DFT-r2SCAN run on Hf3ZrC2 [C2/m] finished: density of states within about 0.4 eV of the Fermi level = 0.532 states/eV per atom, energy relative to the R-3m order = 0.195 meV/atom
DFT-PBEsol run on Au4Co3IrTe8 [R-3m] finished: density of states within about 0.4 eV of the Fermi level = 0.405 states/eV per atom, shear modulus (Hill average) = 19.80 GPa, Young's modulus (Hill average) = 54.78 GPa, elastic constant C11 = 90.98 GPa, elastic constant C12 = 47.58 GPa, elastic constant C13 = 63.64 GPa
DFT-r2SCAN run on ZrIrSi [Pnma] finished: density of states within about 0.4 eV of the Fermi level = 0.501 states/eV per atom, shear modulus (Hill average) = 120.0 GPa, Young's modulus (Hill average) = 303.7 GPa, Poisson's ratio (Hill average) = 0.265, longitudinal speed of sound in a polycrystal = 5.907 km/s, transverse speed of sound in a polycrystal = 3.341 km/s
HSE12s run on Mn5B2 [C2/c], +3% [010] uniaxial strain, lateral dimensions fixed (remark: doubtful: the result may owe much to the strain of another method's geometry) finished: density of states within about 0.4 eV of the Fermi level = 0.317 states/eV per atom, spin polarisation near the Fermi level = -27.03 %, largest spin moment on one atom = 3.483 μB
r²SCAN+rVV10 run on TaV2Ni6Cd3 [Cmmm] finished: density of states within about 0.4 eV of the Fermi level = 0.782 states/eV per atom
DFT-r2SCAN run on WTi3O8 [Immm] (remark: doubtful: the average over energy may be far from the value at the Fermi level itself, and can even change the other way) finished: density of states within about 0.4 eV of the Fermi level = 0.378 states/eV per atom
SOGGA run on Zr4Ti4ZnAg3 [I4mm] finished: density of states within about 0.4 eV of the Fermi level = 0.915 states/eV per atom
WC run on YZnPb [P6_3/mmc], (11-20) plane strained biaxially by -0.75% finished: density of states within about 0.4 eV of the Fermi level = 0.203 states/eV per atom